Simulation summary

According to HSE06 ΔSCF on r2SCAN geometries, a Zn atom (neighbours O at 1.92, 2.09 and 2.15 Å; H at 1.62 Å; nearest metal Ga at 2.85 Å; 1.62 Å from the defect) at an O vacancy holding one H (charge -1; as H on metal; the missing O was bonded to 3 In and 1 Zn; nearest metals In at 2.1 Å, Zn at 2.3 Å, In at 2.4 Å, In at 2.4 Å and In at 3.1 Å) in a-In–Ga–Zn–O with cation ratio In:Ga:Zn = 1:3:6 (remark: not checked against measurements; a learned potential made the glass; it may ionize in a larger cell; metals trap two of the electrons, and in HSE06 such forms are almost never as stable as charge +1; without the cell's charged background, about 0.2 eV higher per unit of positive charge) has a Zn 2p BE shift vs. mean Zn BE of the defect-free film of 0.30 eV.
At the r2SCAN ΔSCF level, a Zn atom (neighbours O at 1.95, 1.96 and 2.03 Å; H at 1.63 Å; nearest metal Ga at 2.90 Å; 1.63 Å from the defect) at an O vacancy holding one H (charge -1; as H on metal; the missing O was bonded to 1 In and 2 Zn; nearest metals Zn at 1.8 Å, Zn at 2.0 Å, In at 2.1 Å, In at 3.3 Å and Ga at 3.4 Å) in a-In–Ga–Zn–O with cation ratio In:Ga:Zn = 3:1:2 (remark: not checked against measurements; a learned potential made the glass; it may ionize in a larger cell; metals trap two of the electrons, and in HSE06 such forms are almost never as stable as charge +1; without the cell's charged background, about 0.2 eV higher per unit of positive charge) shows a Zn 2p BE shift vs. mean Zn BE of the defect-free film of 0.46 eV.
At the HSE06 ΔSCF on r2SCAN geometries level, a Zn atom (neighbours O at 1.81, 1.88 and 1.98 Å; nearest metal In at 2.94 Å; 2.48 Å from the defect) at an O vacancy (charge +2; the missing O was bonded to 2 In and 1 Zn; nearest metals In at 2.4 Å, Zn at 2.5 Å, In at 2.6 Å, In at 3.3 Å and In at 3.6 Å) in a-In–Ga–Zn–O with cation ratio In:Ga:Zn = 10:1:1 (remark: not checked against measurements; a learned potential made the glass; the structure isn't a minimum in HSE06; includes a lasting rearrangement of the glass; without the cell's charged background, about 0.2 eV higher per unit of positive charge) shows a Zn 2p BE shift vs. mean Zn BE of the defect-free film of 0.62 eV.
At the HSE06 ΔSCF on r2SCAN geometries level, a Pb$_\text{Zn}$ center in zinc selenide (charge 0, atom: Zn with 4 Se at 2.43 to 2.46 Å, 4.1 Å from the defect) (remark: such values missed their lab check, which had only other elements) shows a change in zinc 2p binding energy from its perfect-crystal value of -0.01 eV.
At the PBEsol ΔSCF on r2SCAN geometries level, Si on Ga's site next to Zn on Ga's site in β-Ga2O3 (space group C2/m) (charge 0, on the Ga site with 4 O at 1.84 to 1.87 Å, atom: Zn with 4 O at 1.90 to 1.99 Å, part of the defect) (remark: such values missed their lab check, which had only other elements) shows a Zn 2p core-level shift with respect to Zn_Ga in the -1 charge state of 0.63 eV.
At the r2SCAN ΔSCF level, the nearest metal to an H on metal at an O vacancy holding two H (charge +2) in amorphous indium-zinc oxide (1:2 In:Zn) (remark: not checked against measurements; a learned potential made the glass; without the cell's charged background, about 0.2 eV higher per unit of positive charge) shows an average Zn 2p chemical shift at 6 zinc sites from the mean zinc binding energy in the defect-free film of 0.47 eV, a lowest Zn 2p binding energy shift among 6 Zn sites with respect to the Zn average in the defect-free film of 0.36 eV and a XPS binding-energy shift of Zn 2p from the zinc average in the defect-free film (highest value among 6 sites where the probed atom is Zn) of 0.68 eV.
According to r2SCAN ΔSCF on HSE06 geometries, a Zn atom (bonded to 4 O at 1.92 to 2.07 Å; 2.4 Å from the defect's centre; 6.1 Å into the amorphous InGaZnO4 from the other interface) at an O vacancy with added H (charge +3; 6.3 Å into the amorphous InGaZnO4 from the interface) in a stack of a-SiO$_{2}$/a-InGaZnO$_{4}$ stack (remark: atoms' shifts narrowly missed their lab check; one small model of the interface; includes a wider rearrangement of the stack; an unsure alignment; atoms move off their sites; the passivant doesn't stay bonded at the defect) has a Zn 2p core-electron binding energy shift (ΔCEBE), zeroed at the interior average of the amorphous InGaZnO$_{4}$ film without the defect of 0.60 eV.
At the HSE06 ΔSCF on r2SCAN geometries level, a Zn atom (with a share of the trapped electrons; neighbours O at 1.86, 1.92 and 1.93 Å; nearest metal Zn at 2.81 Å; 3.41 Å from the defect) at an O vacancy (charge 0; the missing O was bonded to 4 Zn; nearest metals Zn at 1.6 Å, Zn at 1.7 Å, Zn at 1.8 Å, Zn at 2.0 Å and Zn at 3.4 Å) in amorphous indium-zinc oxide (1:5 In:Zn) (remark: not checked against measurements; a learned potential made the glass) shows a Zn 2p BE shift vs. mean Zn BE of the defect-free film of 0.56 eV.
At the HSE06 ΔSCF level, a Zn atom (bonded to 4 O at 1.88 to 2.02 Å; 1.5 Å from the defect's centre; 2.3 Å into the amorphous In3GaZn2O8 from the interface) at an In vacancy with added H (charge -2; 2.3 Å into the amorphous In3GaZn2O8 from the interface) in a stack of a-Al$_{2}$O$_{3}$/a-In$_{3}$GaZn$_{2}$O$_{8}$ stack (remark: atoms' shifts narrowly missed their lab check; one small model of the interface; includes a wider rearrangement of the stack; atoms move off their sites) shows a Zn 2p core-electron binding energy shift (ΔCEBE), zeroed at the interior average of the amorphous In$_{3}$GaZn$_{2}$O$_{8}$ film without the defect of -0.53 eV.
According to LAK ΔSCF on r2SCAN geometries, a random atom in amorphous indium-zinc oxide (2:1 In:Zn) (undefected) (remark: not checked against measurements; a learned potential made the glass) has a highest Zn 2p core-level shift among 16 sites, relative to the mean Zn 2p binding energy of the defect-free film of 0.53 eV, a 1σ scatter in ΔE$_{B}$(Zn 2p) over 16 sites of 0.30 eV, an average Zn 2p binding energy shift of the 13 Zn atoms coordinated by 4 O, with respect to the Zn average in the defect-free film of -0.02 eV and an average Zn 2p binding energy shift of the 3 Zn atoms coordinated by 5 O, with respect to the Zn average in the defect-free film of -0.16 eV.
According to LAK ΔSCF on r2SCAN geometries, a Zn atom (neighbours O at 2.03, 2.04, 2.18 and 2.44 Å; H at 1.63 Å; nearest metal Zn at 3.00 Å; 1.63 Å from the defect) at two interstitial H from a split H2 (charge 0; as one H on metal and a hydroxyl; the metals nearest to either H are Zn at 1.6 Å, Zn at 2.3 Å, Zn at 2.4 Å, Zn at 2.4 Å and Zn at 2.6 Å) in amorphous In-Zn oxide (In:Zn = 1:3) (remark: not checked against measurements; a learned potential made the glass) has a Zn 2p BE shift vs. mean Zn BE of the defect-free film of 0.20 eV.
According to LAK ΔSCF on r2SCAN geometries, a Zn atom (with a share of the trapped electrons; neighbours O at 1.97, 2.00 and 2.04 Å; nearest metal In at 2.56 Å; 4.96 Å from the defect) at interstitial H (charge -1; as a hydroxyl; nearest metals Zn at 2.6 Å, In at 2.9 Å, In at 2.9 Å, Ga at 3.0 Å and In at 3.1 Å) in a-In–Ga–Zn–O with cation ratio In:Ga:Zn = 3:1:1 (remark: not checked against measurements; a learned potential made the glass; it may ionize in a larger cell; metals trap two of the electrons, and in HSE06 such forms are almost never as stable as charge +1; without the cell's charged background, about 0.2 eV higher per unit of positive charge) has a Zn 2p BE shift vs. mean Zn BE of the defect-free film of -0.17 eV.
At the HSE06 ΔSCF on r2SCAN geometries level, the nearest metal to an H on metal at an O vacancy holding one H (charge -1; with two electrons trapped on metals) in a-In–Ga–Zn–O with cation ratio In:Ga:Zn = 1:1:4 (remark: not checked against measurements; a learned potential made the glass; without the cell's charged background, about 0.2 eV higher per unit of positive charge; most sites may ionize in a larger cell; some sites include a lasting rearrangement of the glass; most sites are probably less stable than at charge +1) shows a ΔBE(Zn 2p) vs. the defect-free film's Zn mean, avg. of the 3 sites bonded to 2 O + 1 H of 0.35 eV and a ΔBE(Zn 2p) vs. the defect-free film's Zn mean, avg. of the 12 sites bonded to 3 O + 1 H of 0.09 eV.
According to LAK ΔSCF on r2SCAN geometries, a Zn atom (neighbours O at 1.86, 1.94, 2.05 and 2.12 Å; nearest metal Zn at 2.71 Å; 2.72 Å from the defect) at an O vacancy (charge +2; the missing O was bonded to 2 In, 1 Ga and 1 Zn; nearest metals In at 2.1 Å, Ga at 2.4 Å, In at 2.7 Å, Zn at 2.7 Å and In at 3.5 Å) in a-In–Ga–Zn–O with cation ratio In:Ga:Zn = 2:1:1 (remark: not checked against measurements; a learned potential made the glass; without the cell's charged background, about 0.2 eV higher per unit of positive charge) has a Zn 2p BE shift vs. mean Zn BE of the defect-free film of -0.12 eV.
At the PBEsol ΔSCF on r2SCAN geometries level, Zn$_\text{Ga}$-O$_\text{P}$ in gallium phosphide (charge 0, atom: Zn with 3 P at 2.29 Å, part of the defect) (remark: such values missed their lab check, which had only other elements; one k-point can split like atoms by about 0.3 eV) shows a Zn 2p core-level shift with respect to Zn_Ga in the -1 charge state of 0.81 eV.
According to HSE06 ΔSCF on r2SCAN geometries, a Zn atom (neighbours O at 1.90, 1.94 and 1.99 Å; H at 1.73 Å; nearest metal Ga at 2.63 Å; 1.73 Å from the defect) at an O vacancy with one H 2.8 Å away (charge -1; as H on metal; the missing O was bonded to 2 Ga and 1 Zn; the metals nearest to the vacant site are Ga at 1.5 Å, Ga at 1.5 Å, Zn at 2.6 Å, Ga at 3.5 Å and Zn at 3.5 Å) in amorphous gallium-zinc oxide (2:1 Ga:Zn) (remark: not checked against measurements; a learned potential made the glass; metals trap two of the electrons; without the cell's charged background, about 0.2 eV higher per unit of positive charge) has a Zn 2p BE shift vs. mean Zn BE of the defect-free film of -0.45 eV.